Simulation summary

## SnPb6O8 in Fm-3m, #225
PBEsol results
compression modulus: 95 GPa

## Ti6Cd2C in Fm-3m
MACE-MPA-0 (machine-learned potential) results
compression modulus: 114 GPa

## TaTiW2Co8 in P3m1
PET-OMat-S (machine-learned potential) results
compression modulus: 218 GPa

## InAt in Fm-3m
PBEsol results
compression modulus: 18 GPa

## PdCu5 in P4/mmm, #123
PBEsol results
compression modulus: 174 GPa

## In5Ga3Sb8 in C2/m
SevenNet-0 (machine-learned potential) results
compression modulus: 46 GPa

## SnNa2SeTe in P2_1/m, #11
PET-OMat-S (machine-learned potential) results
compression modulus: 13 GPa

## ScOF in R-3m, #166
MACE-MPA-0 (machine-learned potential) results
compression modulus: 144 GPa